Calculated properties

[PBEsol ΔSCF on r2SCAN+rVV10 geometries] bare W(110) slab, Cl atom (bonded to 3 W of the surface; one of 2 alike) of reacted Cl2 (split into 2 × Cl (on W)), at a coverage of 0.88/nm² (remark: not checked against measurements; other products may be lower): Cl 2p3/2 core-level shift (CLS) in binding energy from Cl bonded to Cl in the free Cl2 molecule, after addition of the adsorbate-free work function = -3.29 eV
[PBEsol ΔSCF on r2SCAN+rVV10 geometries] bare, unpassivated NiSi(010) (space group No. 62, Pnma setting, b shortest), Cl atom (in Cl3MoO; bonded to Mo, and to Ni of the surface; one of 2 alike) of reacted MoOCl4 (split into Cl3MoO (on Ni and Si) and Cl (on Si)), at a coverage of 0.89/nm² (remark: not checked against measurements; the thin slab distorts; the surface is metastable, as it has a lower form; other products may be lower): Cl 2p3/2 binding energy shift relative to Cl bonded to Mo in gas-phase MoOCl4 (work function of the adsorbate-free surface added) = -2.86 eV
[PBEsol ΔSCF on r2SCAN+rVV10 geometries] bare Mo(110) slab, Cl atom (bonded to Mo, and to Mo of the surface; one of 2 alike) of intact adsorbed MoCl5, at a coverage of 0.89/nm² (remark: not checked against measurements; may be in another magnetic state; at best metastable, as a reacted form is lower): Cl 2p3/2 binding energy shift relative to Cl bonded to H in gas-phase HCl (work function of the adsorbate-free surface added) = -3.94 eV
[PBEsol ΔSCF on r2SCAN+rVV10 geometries] clean Cu2O(111) surface, Cl atom (bonded to Cu of the surface) of the adsorbed product of the step HfCl4 → HfCl3* + Cl*, at a coverage of 0.81/nm² (remark: not checked against measurements; another termination may be more stable; the surface is metastable, as it has a lower form; the product may have lower forms; less sure, as electrons probably drifted into a level that the hole pulls down): Cl 2p3/2 binding energy minus that of Cl bonded to Hf in gaseous HfCl4 = -3.57 eV
[HSE06 ΔSCF on r2SCAN+rVV10 geometries] amorphous InGaZnO4 with 6.9 OH groups/nm², Cl atom (bonded to In of the surface; accepting an H bond from O) of reacted SiMe3Cl (split into C3H9Si (on O) and Cl (on In)), at a coverage of 0.86/nm² (remark: not checked against measurements; one small patch, and a learned potential made the glass; the surface is metastable, as it has a lower form; other products may be lower): Cl 2p3/2 core-level shift vs. Si-bonded Cl in gaseous Me3SiCl = -1.69 eV
[PBEsol ΔSCF on r2SCAN+rVV10 geometries] β-Si3N4(0001) surface with 6.0 NH2 and 6.0 NH groups per nm², Cl atom (in ClH4HfN2; bonded to Hf; accepting an H bond from N) of the adsorbed product of the step N-HfCl2(NH2)* + NH3 → N-HfCl(NH2)2* + HCl (earlier: HfCl4 binds at N-H and loses Cl as HCl, then NH3 replaces the grafted group's Cl with NH2, releasing HCl), at a coverage of 0.67/nm² (remark: not checked against measurements; the product may have lower forms): Cl 2p3/2 binding energy minus that of Cl bonded to Hf in gaseous HfCl4 = -4.39 eV
[RPBE ΔSCF on r2SCAN+rVV10 geometries] bare CoSi2(111), ending in a Si-Co-Si trilayer, Cl atom (bonded to Ta; Cl-Ta 2.28 Å; one of 2 alike) of intact adsorbed TaCl5, coverage 0.91 per nm² (remark: not checked against measurements; at best metastable, as a reacted form is lower): Cl 2p3/2 binding energy shift relative to Cl bonded to Ta in gas-phase TaCl5 (2.32 Å from its heavy neighbor), with the adsorbate-free surface's work function added = -1.91 eV
[HSE06 ΔSCF on r2SCAN+rVV10 geometries] amorphous HfO2 with 6.7 OH per nm², Cl atom (bonded to Al; accepting an H bond from O) of intact adsorbed AlMe2Cl, coverage 0.84 per nm² (remark: not checked against measurements; one small patch, and a learned potential made the glass): core-level Cl 2p3/2 binding-energy shift (relative to Cl bonded to Al in gaseous AlMe2Cl) = -2.20 eV